Calculated properties

At the r2SCAN level, a Mg(Hf)-Ga(Hf) pair in ordered Hf0.5Zr0.5O2 (#7) (alloy in an ordered configuration) (remark: the host may rearrange around Ga_Hf–Mg_Hf(0); the host may rearrange around Ga_Hf–Mg_Hf(-1)) shows a (0/1−) defect level above the top of the valence band of 0.54 eV.

According to HSE06, the point defect O(i) in pyrochlore lutetium stannate (remark: further charges may be stable) has a (0/2−) defect level above the top of the valence band of 1.86 eV and a (0/2−) defect level below the bottom of the conduction band of 2.56 eV.